Simulation summary

4H-silicon carbide, rhodium replacing silicon, 4H polytype, Si(h) site, q = +1, no phonon-carrier scattering, defect concentration 1×10²⁰ cm⁻³
functional: PBEsol (partly with r2SCAN force constants) + T-matrix and Boltzmann transport
remark: the same calculation in r2SCAN missed its lab check on dopants that give free carriers; the defect's scattering is probably a little low; from a small supercell, whose images affect the defect strongly
average defect scattering rate of 2 THz phonons from the force-constant difference alone: 0.075 ns⁻¹
average defect scattering rate of 3 THz phonons from the force-constant difference alone: 0.41 ns⁻¹
average defect scattering rate of 4 THz phonons from the force-constant difference alone: 1.5 ns⁻¹
average defect scattering rate of 6 THz phonons from the force-constant difference alone: 22 ns⁻¹
average defect scattering rate of 8 THz phonons from the force-constant difference alone: 110 ns⁻¹
average defect scattering rate of 12 THz phonons from the force-constant difference alone: 61 ns⁻¹